Calculated properties

* monoclinic AuAgS₄ (P2/c): r²SCAN ΔHf -0.1 eV per atom
* trigonal CoAuSn₂ (P3̄m1), nickel on the cobalt site, 1 in 9: r²SCAN near-Fermi-level density of states (DOS, window half-width ≈ 0.4 eV) 0.536 states/eV per atom
* rhombohedral Y₄C₂Te (R3̄m), (112̄0) surface plane, 7.4 Å film: r²SCAN near-Fermi-level density of states (DOS, window half-width ≈ 0.2 eV) 0.275 states/eV per atom
* orthorhombic MgY₆Ru₅ (Immm): r²SCAN calculated bandgap energy 0.0 eV
* tetragonal B₃N₂P (I4̄m2): PBEsol mean atomic volume 8 Å3/atom
* orthorhombic Ga₄NAs₃ (Amm2), neutral lithium interstitial defect, 32-atom cell, from the pure elements: MACE-MPA-0 (machine-learned potential) defect formation enthalpy ΔHf -1.0 eV
* Ru3Co2Ni (P3m1): PBEsol min. optical phonon freq. at Γ (imag. as negative) 85.77 cm⁻¹
* tetragonal Sr₂Cu₂ZnO₂S₂ (I4/mmm), (100) surface plane, 4.0 Å film: r²SCAN+D3(BJ)-ATM surface formation energy 1.0 J/m2
* Au9Sn (C2/m), (100) surface, 18.6 Å film: HISS calculated bandgap energy 0.0 eV
* tetragonal SmPtSi (I4₁md): TASK near-Fermi-level density of states (DOS, window half-width ≈ 0.2 eV) 1.362 states/eV per atom, spin polarization near EF 67.78 %, max. atomic spin moment ms 5.272 μB
* monoclinic Ta₁₀W (C2/m), (100) surface plane, 17.5 Å film: PBEsol near-Fermi-level density of states (DOS, window half-width ≈ 0.2 eV) 1.131 states/eV per atom
* tetragonal MnIr₂Co (P4/mmm), iron on the manganese site, 1 in 8: PBEsol substitution energy 0.5 eV
* CsCl-type iron monoaluminide, ruthenium on the aluminum site, 1 in 16: vdW-DF-cx (remark: doubtful) total magnetization of the cell 9.731 μB
* Ti15FeIn8N8 (P3m1): r²SCAN lattice parameter a 6.166 Å, c lattice constant 13.89 Å
* NiBiSe, (001)-oriented slab, about 9 Å thick, with As for the outermost Bi: PBEsol average nearest-neighbor distance ⟨dNN⟩ 2.416 Å, thickness d from the bottommost to the topmost atom 7.468 Å, minimum distance d_min from a substitution site to any atom in the rest of the slab 2.340 Å
* tetragonal SrMg₂PtIn (I4mm), neutral strontium vacancy, 25-atom cell: HSE03 near-Fermi-level density of states (DOS, window half-width ≈ 0.4 eV) 0.425 states/eV per atom
* TiBr2I (Cmcm), Sn substituting for Ti, 1 in 8: r²SCAN+rVV10 (remark: doubtful: it includes the strain energy of another functional's geometry) substitution energy 2.2 eV
* α-uranium trioxide (P3̄m1), neutral uranium vacancy, 36-atom cell, O-rich: r²SCAN (remark: doubtful: it includes the strain energy of another functional's geometry) defect formation enthalpy ΔHf 8.3 eV
* tetragonal Pt₅SiBi (P4/mmm), neutral platinum vacancy (11-fold site), 28-atom cell, from the pure elements: PET-MAD-S 1.6 (machine-learned potential) defect formation enthalpy ΔHf 1.0 eV
* monoclinic Y₂RhSn (P2₁/m), (100) surface plane, 17.4 Å film: LDA (remark: doubtful: it includes the strain energy of another functional's geometry) surface formation energy 1.1 J/m2
* tetragonal CoPt₂Ni (I4/mmm), (100) surface plane, 7.5 Å film: HSE06 (remark: doubtful: the cells may be in different spin or electronic states, so their differences needn't come from the stated change) near-Fermi-level density of states (DOS, window half-width ≈ 0.2 eV) 0.296 states/eV per atom, spin polarization near EF -32.06 %, max. atomic spin moment ms 2.519 μB
* Y4PtZn2Al (R-3m): PBEsol min. optical phonon freq. at Γ (imag. as negative) 61.96 cm⁻¹
* Nb8CuRh7 (I4/mmm), middle pair: HSE06 near-Fermi-level density of states (DOS, window half-width ≈ 0.4 eV) 0.692 states/eV per atom
* orthorhombic CuMnZrS₄ (Imma), tellurium on the sulfur site (next to 1 Cu, 1 Mn and 2 Zr), 1 in 16: HISS total magnetization of the cell 16 μB, max. atomic spin moment ms 4.423 μB